- AlMoSiN (space group P63mc): HSE06 density of states within about 0.2 eV of the Fermi level 0.357 states/eV per atom
- Y3Ir2Zn (space group P4/mmm), at the lattice parameters of Y3Ir2Au: WC (remark: doubtful) density of states within about 0.2 eV of the Fermi level 0.526 states/eV per atom
- TiNi3Zn2 (space group P4/mmm): PBEsol density of states within about 0.2 eV of the Fermi level 0.674 states/eV per atom, Drude plasma energy (mean over directions) 4.575 eV, Drude plasma energy (in the basal plane) 4.371 eV, Drude plasma energy (along c) 4.957 eV, resistivity times mean free path, ρλ (mean over directions) 9.925 10⁻¹⁶ Ω m², resistivity times mean free path, ρλ (in the basal plane) 9.356 10⁻¹⁶ Ω m²
- Ru2Si3 (space group P-3m1): HSEsol density of states within about 0.2 eV of the Fermi level 0.426 states/eV per atom
- dicobalt carbide (space group Pnnm): WC density of states within about 0.2 eV of the Fermi level 0.952 states/eV per atom
- V6PdSb (space group Pm-3): r²SCAN-L density of states within about 0.2 eV of the Fermi level 1.261 states/eV per atom, spin polarisation near the Fermi level 0.19 %, largest spin moment on one atom 0.371 μB
- Nb3Cu2 (space group I4/mmm), at 4 GPa: r²SCAN+rVV10 density of states within about 0.2 eV of the Fermi level 0.577 states/eV per atom
- L10 NiFe (space group P4/mmm): LDA density of states within about 0.2 eV of the Fermi level 0.823 states/eV per atom, spin polarisation near the Fermi level 1.18 %, largest spin moment on one atom 2.259 μB; vs measured: Fe0.5Ni0.5 (alloy, Fm-3m): ordered moment = 2.6 μB (for Fe, neutron diffraction and magnetometry)